Calculated properties

EV93 predicts that the (1 0 0) face of tantalum nitride Ta4N5 [I4/m] (d_slab = 13.6 Å) has an electronic density of states near the Fermi level (within about 0.2 eV) of 0.297 states/eV per atom. HSE06 predicts that a neutral native C interstitial (C(i)) in zirconium gold tin carbide Zr4AuSnC2 [P-6m2] (supercell of 32 atoms) has an electronic density of states near the Fermi level (within about 0.4 eV) of 0.372 states/eV per atom. HSE06 predicts that the (11-20) face of intermetallic MgYPt4Al2 [R-3m] (d_slab = 4.3 Å) (remark: doubtful) has an electronic density of states near the Fermi level (within about 0.2 eV) of 0.256 states/eV per atom. SevenNet-l3i5 (machine-learned potential) predicts that the (110) surface of HfAu5Zn4 [P4/mmm] (8.8 Å film) has an E_surf of 0.8 J/m2. MACE-MPA-0 (machine-learned potential) gives Sc2GeO5 [I41/amd] a formation energy from the elements of -3.0 eV per atom. r2SCAN+SOC gives Sn substituting for Nb (site 3 of 7) in Ti3Nb13 [Amm2] (1 in 26) an electronic density of states near the Fermi level (within about 0.4 eV) of 1.322 states/eV per atom. r2SCAN predicts that the manganese platinum palladium arsenide MnPt4PdAs [P4/mmm] has an electronic density of states near the Fermi level (within about 0.4 eV) of 0.371 states/eV per atom, a spin polarization near the Fermi level of 22.55 % and a largest local spin magnetic moment μ_spin of 4.285 μ_B. r2SCAN+SOC predicts that the (1 0 1) face of intermetallic SrSc4Zn5 [P4/mmm] (d_slab = 10.0 Å) (remark: doubtful: it includes the strain energy of another functional's geometry) has an E_surf of 1.4 J/m2. r2SCAN+SOC predicts that the (100) surface of RhPt2B [Pmmn] (4.2 Å film) (remark: doubtful: it includes the strain energy of another functional's geometry) has an E_surf of 2.3 J/m2. PBEsol predicts that In substituting for Al in Ga3AlP4 [C2221] (1 in 8) has a substitution energy E_sub of 0.9 eV. PBEsol predicts that a Cd-on-W substitution (CdW) in hP12-WB2 [P63/mmc] (sublattice concentration 1/16) has a substitution energy E_sub of 4.2 eV. r2SCAN gives an Au-on-Pd substitution (AuPd) (12-fold site) in yttrium palladium silicide YPd5Si [P4/mmm] (sublattice concentration 1/20) a unit-cell edge length a of 4.032 Å, a unit-cell parameter c of 7.066 Å, an average distance from the dopant site to its 12 nearest neighbors of 2.915 Å and a change in average atomic volume of 0.616 %. PBEsol gives intermetallic Ta4RhCo [P4/mcc] an electronic density of states near the Fermi level (within about 0.4 eV) of 0.854 states/eV per atom, a Voigt–Reuss–Hill shear modulus of 81.14 GPa, an E_Hill of 218.9 GPa, an elastic stiffness constant C11 of 360.4 GPa, an elastic stiffness constant C12 of 207.3 GPa and an elastic stiffness constant C13 of 153.9 GPa. PBEsol gives a Ti-on-Cr substitution (TiCr) in tantalum chromium boride Ta2CrB2 [P4/mbm] (sublattice concentration 1/6) an electronic density of states near the Fermi level (within about 0.4 eV) of 0.317 states/eV per atom. v2-sregTM gives the titanium vanadium carbide TiVC [I-42d] an electronic density of states near the Fermi level (within about 0.4 eV) of 0.554 states/eV per atom. r2SCAN gives Pt substituting for Cu in Cu2B2S3Se [C2] (1 in 8) a unit-cell edge length a of 10.40 Å, a unit-cell edge length b of 5.022 Å, a unit-cell parameter c of 5.192 Å, an average distance from the dopant site to its 4 nearest neighbors of 2.371 Å and a change in average atomic volume of 0.854 %.